Computed values

tetragonal strontium titanium oxide (#140), Zn at the Ti position (Zn$_{Ti}$), net spin 1 μB at charge -1 and 0 μB at charge -2 by HISS (remark: one charge is never the lowest (negative U); depends on the cell's size; may include a distortion of the host itself; such values missed their lab check) -> effective phonon energy ħΩ in charge state -1, along the -1/-2 configuration coordinate 27 meV, Franck–Condon relaxation energy in charge state -2 after a vertical transition from charge state -1 1.48 eV, HR factor, q = -2, starting at the q = -1 geometry 45, effective phonon energy ħΩ in charge state -2, along the -1/-2 configuration coordinate 28 meV, PL band width W(0 K) for electron capture by the -1 state 0.56 eV
bixbyite In2O3 (Ia-3), Na on In's site, on the In site with 6 O neighbours at a mean 2.19 Å, net spin 1 μB at charge +1 and 0 μB at charge 0 by DFT (r2SCAN) (remark: the same atoms are lower as another defect; such values missed their lab check) -> effective phonon energy ħΩ in charge state +1, along the +1/0 configuration coordinate 28 meV, Franck–Condon relaxation energy in charge state 0 after a vertical transition from charge state +1 1.22 eV, HR factor, q = 0, starting at the q = +1 geometry 37, effective phonon energy ħΩ in charge state 0, along the +1/0 configuration coordinate 29 meV
β-Si3N4 (P63/m), Al on Si's site next to C on Si's site, net spin 2 μB at charge +1 and 1 μB at charge 0 by DD-r²SCAN (remark: the same atoms are lower as another defect; such values missed their lab check) -> effective phonon energy ħΩ in charge state +1, along the +1/0 configuration coordinate 50 meV, Franck–Condon relaxation energy in charge state 0 after a vertical transition from charge state +1 1.00 eV, HR factor, q = 0, starting at the q = +1 geometry 17, effective phonon energy ħΩ in charge state 0, along the +1/0 configuration coordinate 50 meV, PL band width W(0 K) for electron capture by the +1 state 0.62 eV
HfO2 (Pca21), Mg on Hf's site, net spin 0 μB at charge 0 and 1 μB at charge -1 by HISS (remark: one charge is never the lowest (negative U); one vibration describes it poorly; such values missed their lab check) -> effective phonon energy ħΩ in charge state 0, along the 0/-1 configuration coordinate 82 meV, HR factor, q = -1, starting at the q = 0 geometry 130, effective phonon energy ħΩ in charge state -1, along the 0/-1 configuration coordinate 36 meV
zinc-blende GaAs (F-43m), Cl on As's site, net spin 1 μB at charge +1 and 0 μB at charge 0 by DFT (r2SCAN) (remark: one charge is never the lowest (negative U); one vibration describes it poorly; such values missed their lab check) -> effective phonon energy ħΩ in charge state +1, along the +1/0 configuration coordinate 11 meV, effective phonon energy ħΩ in charge state 0, along the +1/0 configuration coordinate 16 meV
HfZrO4 (Pc), vacancy of O next to a vacancy of Zr, on the O site with 1 Hf + 2 Zr neighbours at a mean 2.11 Å, net spin 0 μB at charge 0 and 1 μB at charge -1 by DD-r²SCAN (remark: one charge is never the lowest (negative U); such values missed their lab check) -> effective phonon energy ħΩ in charge state 0, along the 0/-1 configuration coordinate 76 meV, Franck–Condon relaxation energy in charge state -1 after a vertical transition from charge state 0 4.00 eV, HR factor, q = -1, starting at the q = 0 geometry 120, effective phonon energy ħΩ in charge state -1, along the 0/-1 configuration coordinate 33 meV
wurtzite gallium mononitride, In–Fe defect pair (In$_{Ga}$–Fe$_{Ga}$), net spin 4 μB at charge +1 and 5 μB at charge 0 by DFT (r2SCAN) (remark: such values missed their lab check) -> effective phonon energy ħΩ in charge state +1, along the +1/0 configuration coordinate 38 meV, Franck–Condon relaxation energy in charge state 0 after a vertical transition from charge state +1 0.42 eV, HR factor, q = 0, starting at the q = +1 geometry 7.4, effective phonon energy ħΩ in charge state 0, along the +1/0 configuration coordinate 46 meV, PL band width W(0 K) for electron capture by the +1 state 0.40 eV
quartz-type germanium oxide, Y at the Ge position (Y$_{Ge}$), net spin 2 μB at charge +1 and 1 μB at charge 0 by DFT (r2SCAN) (remark: it has rearranged away from the named sites; the same atoms are lower as another defect; the spin is unsure; such values missed their lab check) -> effective phonon energy ħΩ in charge state +1, along the +1/0 configuration coordinate 17 meV, Franck–Condon relaxation energy in charge state 0 after a vertical transition from charge state +1 1.26 eV, HR factor, q = 0, starting at the q = +1 geometry 75, effective phonon energy ħΩ in charge state 0, along the +1/0 configuration coordinate 13 meV
monoclinic indium gallium zinc oxide (#10), Li–Al defect pair (Li$_{Zn}$–Al$_{Ga}$), with its cations ordered, net spin 1 μB at charge 0 and 0 μB at charge -1 by DFT (r2SCAN) (remark: the pair isn't bound at some charges; depends on the cell's size; such values missed their lab check) -> effective phonon energy ħΩ in charge state 0, along the 0/-1 configuration coordinate 24 meV, Franck–Condon relaxation energy in charge state -1 after a vertical transition from charge state 0 0.30 eV, HR factor, q = -1, starting at the q = 0 geometry 5.0, effective phonon energy ħΩ in charge state -1, along the 0/-1 configuration coordinate 33 meV, PL band width W(0 K) for electron capture by the 0 state 0.34 eV
w-aluminium nitride, C at the Al position (C$_{Al}$), net spin 1 μB at charge +2 and 0 μB at charge +1 by DFT (r2SCAN) (remark: one vibration describes it poorly; one charge would lose its carrier to a band; such values missed their lab check) -> effective phonon energy ħΩ in charge state +2, along the +2/+1 configuration coordinate 51 meV, HR factor, q = +1, starting at the q = +2 geometry 17, effective phonon energy ħΩ in charge state +1, along the +2/+1 configuration coordinate 72 meV, PL band width W(0 K) for electron capture by the +2 state 0.42 eV
Si2N2O (Cmc21), Cu on Si's site, net spin 4 μB at charge +1 and 3 μB at charge 0 by DFT (r2SCAN) (remark: one charge would lose its carrier to a band; such values missed their lab check) -> effective phonon energy ħΩ in charge state +1, along the +1/0 configuration coordinate 36 meV, Franck–Condon relaxation energy in charge state 0 after a vertical transition from charge state +1 0.52 eV, HR factor, q = 0, starting at the q = +1 geometry 8.2, effective phonon energy ħΩ in charge state 0, along the +1/0 configuration coordinate 43 meV, PL band width W(0 K) for electron capture by the +1 state 0.50 eV
zinc-blende ZnSe (F-43m), Au on Zn's site, net spin 2 μB at charge +1 and 1 μB at charge 0 by HISS (remark: such values missed their lab check) -> effective phonon energy ħΩ in charge state +1, along the +1/0 configuration coordinate 7 meV, Franck–Condon relaxation energy in charge state 0 after a vertical transition from charge state +1 0.23 eV, HR factor, q = 0, starting at the q = +1 geometry 24, effective phonon energy ħΩ in charge state 0, along the +1/0 configuration coordinate 8 meV, PL band width W(0 K) for electron capture by the +1 state 0.12 eV
monoclinic zirconium oxide, Ir at the Zr position (Ir$_{Zr}$), net spin 4 μB at charge +3 and 3 μB at charge +2 by hybrid DFT (HSE06) (remark: the spin is unsure; such values missed their lab check) -> effective phonon energy ħΩ in charge state +3, along the +3/+2 configuration coordinate 33 meV, Franck–Condon relaxation energy in charge state +2 after a vertical transition from charge state +3 1.19 eV, HR factor, q = +2, starting at the q = +3 geometry 28, effective phonon energy ħΩ in charge state +2, along the +3/+2 configuration coordinate 37 meV, PL band width W(0 K) for electron capture by the +3 state 0.55 eV
A-type lanthanum(III) oxide, Sr at the La position (Sr$_{La}$), net spin 2 μB at charge +1 and 1 μB at charge 0 by DD-r²SCAN (remark: the same atoms are lower as another defect; such values missed their lab check) -> effective phonon energy ħΩ in charge state +1, along the +1/0 configuration coordinate 21 meV, Franck–Condon relaxation energy in charge state 0 after a vertical transition from charge state +1 1.14 eV, HR factor, q = 0, starting at the q = +1 geometry 43, effective phonon energy ħΩ in charge state 0, along the +1/0 configuration coordinate 22 meV, PL band width W(0 K) for electron capture by the +1 state 0.46 eV
sphalerite zinc telluride, vacancy on the Te sublattice (V$_{Te}$), net spin 1 μB at charge +1 and 0 μB at charge 0 by DFT (r2SCAN) (remark: one charge is never the lowest (negative U); one vibration describes it poorly; such values missed their lab check) -> effective phonon energy ħΩ in charge state +1, along the +1/0 configuration coordinate 8 meV, HR factor, q = 0, starting at the q = +1 geometry 65, effective phonon energy ħΩ in charge state 0, along the +1/0 configuration coordinate 20 meV, PL band width W(0 K) for electron capture by the +1 state 0.12 eV
zincblende cadmium(II) telluride (#216), Cr at the Cd position (Cr$_{Cd}$), net spin 3 μB at charge +1 and 4 μB at charge 0 by hybrid DFT (HSE06) (remark: such values missed their lab check) -> effective phonon energy ħΩ in charge state +1, along the +1/0 configuration coordinate 8 meV, Franck–Condon relaxation energy in charge state 0 after a vertical transition from charge state +1 0.22 eV, HR factor, q = 0, starting at the q = +1 geometry 23, effective phonon energy ħΩ in charge state 0, along the +1/0 configuration coordinate 9 meV, PL band width W(0 K) for electron capture by the +1 state 0.12 eV